Computed values

Q: What does r²SCAN give for an O atom (bonded to 2 Ga and 1 Zn; 3.17 Å from the defect) at an O vacancy (charge +2; the missing O was bonded to 3 Ga; nearest metals Ga at 1.7 Å, Ga at 1.9 Å, Ga at 2.5 Å, Ga at 3.3 Å and Zn at 3.3 Å) in Ga-Zn-O in the amorphous phase (Ga:Zn at. ratio 2:1) (remark: not checked against measurements; a learned potential made the glass; includes a lasting rearrangement of the glass; without the cell's charged background, about 0.2 eV higher per unit of positive charge; with the core hole its sign may differ)?
A: The initial-state O 1s binding-energy shift (relative to its element's mean in the defect-free film) is 0.34 eV and the initial-state O 1s binding-energy shift (relative to the same atom without the defect) is 0.32 eV.

Q: What does r²SCAN give for an O atom (bonded to 3 In and 1 Zn; 3.85 Å from the defect) at an O vacancy holding one H (charge -1; as H on metal; the missing O was bonded to 4 In; nearest metals In at 2.0 Å, In at 2.0 Å, In at 2.5 Å, In at 2.5 Å and Zn at 3.4 Å) in In-Ga-Zn oxide (amorphous, 10:1:1 metal atomic ratio) (remark: not checked against measurements; a learned potential made the glass; it may ionize in a larger cell; metals trap two of the electrons, and in HSE06 such forms are almost never as stable as charge +1; without the cell's charged background, about 0.2 eV higher per unit of positive charge; with the core hole its sign may differ)?
A: The initial-state O 1s binding-energy shift (relative to its element's mean in the defect-free film) is -0.48 eV and the initial-state O 1s binding-energy shift (relative to the same atom without the defect) is 0.04 eV.

Task: estimate the r²SCAN result for an O atom (bonded to 1 Ga and 2 Zn; 2.92 Å from the defect) at an O vacancy holding one H (charge +1; as H on metal; the missing O was bonded to 4 Zn; nearest metals Zn at 1.6 Å, Zn at 2.0 Å, Zn at 2.1 Å, Zn at 2.9 Å and Zn at 3.5 Å) in Ga-Zn-O in the amorphous phase (Ga:Zn at. ratio 1:5) (remark: not checked against measurements; a learned potential made the glass; without the cell's charged background, about 0.2 eV higher per unit of positive charge; with the core hole its sign may differ).
Answer: initial-state O 1s binding-energy shift (relative to its element's mean in the defect-free film) -0.06 eV and initial-state O 1s binding-energy shift (relative to the same atom without the defect) 0.16 eV

Q: What does r²SCAN give for an O atom (bonded to 1 In and 2 Ga; 3.32 Å from the defect) at an O vacancy (charge +2; the missing O was bonded to 2 In and 1 Ga; nearest metals In at 1.9 Å, In at 2.3 Å, Ga at 2.6 Å, Ga at 3.1 Å and In at 3.2 Å) in amorphous In-Ga oxide (In:Ga = 1:1) (remark: not checked against measurements; a learned potential made the glass; without the cell's charged background, about 0.2 eV higher per unit of positive charge; with the core hole its sign may differ)?
A: The initial-state O 1s binding-energy shift (relative to its element's mean in the defect-free film) is 0.22 eV and the initial-state O 1s binding-energy shift (relative to the same atom without the defect) is 0.26 eV.

Q: What does r²SCAN give for an O atom (bonded to 2 In and 1 Ga; to 3 In and 1 Ga without the defect; 3.31 Å from the defect) at an O vacancy with one H 2.8 Å away (charge -1; as H on metal; the missing O was bonded to 4 In; the metals nearest to the vacant site are In at 1.7 Å, In at 2.0 Å, In at 2.2 Å, In at 2.4 Å and Ga at 3.4 Å) in amorphous In-Ga-Zn oxide (In:Ga:Zn = 3:2:1) (remark: not checked against measurements; a learned potential made the glass; it may ionize in a larger cell; metals trap two of the electrons, and in HSE06 such forms are almost never as stable as charge +1; without the cell's charged background, about 0.2 eV higher per unit of positive charge; with the core hole its sign may differ)?
A: The initial-state O 1s binding-energy shift (relative to its element's mean in the defect-free film) is 0.07 eV and the initial-state O 1s binding-energy shift (relative to the same atom without the defect) is -0.22 eV.

Task: estimate the r²SCAN result for an O atom (bonded to 3 Ga; 2.56 Å from the defect) at an O vacancy holding one H (charge -1; as H on metal; the missing O was bonded to 1 In and 2 Ga; nearest metals Ga at 1.7 Å, In at 1.8 Å, Ga at 2.1 Å, Ga at 3.0 Å and Ga at 3.5 Å) in amorphous In-Ga-Zn oxide (In:Ga:Zn = 2:3:1) (remark: not checked against measurements; a learned potential made the glass; the structure isn't a minimum in HSE06; metals trap two of the electrons, and in HSE06 such forms are almost never as stable as charge +1; includes a lasting rearrangement of the glass; without the cell's charged background, about 0.2 eV higher per unit of positive charge; with the core hole its sign may differ).
Answer: initial-state O 1s binding-energy shift (relative to its element's mean in the defect-free film) 0.71 eV and initial-state O 1s binding-energy shift (relative to the same atom without the defect) 0.26 eV

Q: What does r²SCAN give for an O atom (bonded to 2 Ga and 1 Zn; 2.70 Å from the defect) at an O vacancy with one H 3.9 Å away (charge -1; as H on metal; the missing O was bonded to 3 Ga; the metals nearest to the vacant site are Ga at 1.3 Å, Ga at 1.5 Å, Zn at 1.8 Å, Zn at 3.2 Å and Zn at 3.3 Å) in Ga-Zn-O in the amorphous phase (Ga:Zn at. ratio 1:1) (remark: not checked against measurements; a learned potential made the glass; metals trap two of the electrons; without the cell's charged background, about 0.2 eV higher per unit of positive charge; with the core hole its sign may differ)?
A: The initial-state O 1s binding-energy shift (relative to its element's mean in the defect-free film) is -0.34 eV and the initial-state O 1s binding-energy shift (relative to the same atom without the defect) is 0.19 eV.

Task: estimate the r²SCAN result for an O atom (bonded to 2 In and 1 Ga; 3.54 Å from the defect) at an O vacancy holding one H (charge -1; as H on metal; the missing O was bonded to 1 In and 2 Ga; nearest metals Ga at 1.3 Å, Ga at 2.0 Å, In at 2.2 Å, Ga at 3.5 Å and Ga at 3.6 Å) in In-Ga-O in the amorphous phase (In:Ga at. ratio 1:5) (remark: not checked against measurements; a learned potential made the glass; metals trap two of the electrons, and in HSE06 such forms are almost never as stable as charge +1; without the cell's charged background, about 0.2 eV higher per unit of positive charge; with the core hole its sign may differ).
Answer: initial-state O 1s binding-energy shift (relative to its element's mean in the defect-free film) -1.18 eV and initial-state O 1s binding-energy shift (relative to the same atom without the defect) -0.28 eV

Task: estimate the r²SCAN result for an O atom (bonded to 1 In, 1 Ga and 1 Zn; 2.99 Å from the defect) at an O vacancy holding one H (charge -1; as H on metal; the missing O was bonded to 1 Ga and 3 Zn; nearest metals Zn at 1.7 Å, Ga at 2.1 Å, Zn at 2.5 Å, Zn at 2.8 Å and In at 2.8 Å) in amorphous In-Ga-Zn oxide (In:Ga:Zn = 2:1:2) (remark: not checked against measurements; a learned potential made the glass; it may ionize in a larger cell; metals trap two of the electrons, and in HSE06 such forms are almost never as stable as charge +1; without the cell's charged background, about 0.2 eV higher per unit of positive charge; with the core hole its sign may differ).
Answer: initial-state O 1s binding-energy shift (relative to its element's mean in the defect-free film) -0.15 eV and initial-state O 1s binding-energy shift (relative to the same atom without the defect) 0.10 eV

Q: What does r²SCAN give for an O atom (bonded to 1 In and 3 Zn; 3.49 Å from the defect) (the lower in shift of 2 such) at an O vacancy with one H 3.7 Å away (charge -1; as H on metal; the missing O was bonded to 2 In and 2 Zn; the metals nearest to the vacant site are Zn at 1.8 Å, In at 2.0 Å, Zn at 2.3 Å, In at 2.7 Å and In at 3.4 Å) in In-Ga-Zn oxide (amorphous, 5:1:6 metal atomic ratio) (remark: not checked against measurements; a learned potential made the glass; it may ionize in a larger cell; metals trap two of the electrons, and in HSE06 such forms are almost never as stable as charge +1; without the cell's charged background, about 0.2 eV higher per unit of positive charge; with the core hole its sign may differ)?
A: The initial-state O 1s binding-energy shift (relative to its element's mean in the defect-free film) is -0.08 eV and the initial-state O 1s binding-energy shift (relative to the same atom without the defect) is -0.24 eV.

Task: estimate the r²SCAN result for an O atom (bonded to 1 In and 3 Zn; 3.48 Å from the defect) at interstitial H (charge +1; as a hydroxyl; nearest metals Zn at 2.4 Å, In at 2.5 Å, Zn at 2.5 Å, In at 2.6 Å and Zn at 3.0 Å) in In-Zn-O in the amorphous phase (In:Zn at. ratio 1:3) (remark: not checked against measurements; a learned potential made the glass; without the cell's charged background, about 0.2 eV higher per unit of positive charge; with the core hole its sign may differ).
Answer: initial-state O 1s binding-energy shift (relative to its element's mean in the defect-free film) 0.12 eV and initial-state O 1s binding-energy shift (relative to the same atom without the defect) 0.14 eV

Task: estimate the r²SCAN result for an O atom (bonded to 1 Ga and 3 Zn; 2.61 Å from the defect) at interstitial H (charge +1; as a hydroxyl; nearest metals Ga at 2.4 Å, Zn at 2.5 Å, Zn at 2.5 Å, Zn at 2.7 Å and Zn at 2.7 Å) in Ga-Zn-O in the amorphous phase (Ga:Zn at. ratio 1:2) (remark: not checked against measurements; a learned potential made the glass; includes a lasting rearrangement of the glass; without the cell's charged background, about 0.2 eV higher per unit of positive charge; with the core hole its sign may differ).
Answer: initial-state O 1s binding-energy shift (relative to its element's mean in the defect-free film) 0.35 eV and initial-state O 1s binding-energy shift (relative to the same atom without the defect) 0.13 eV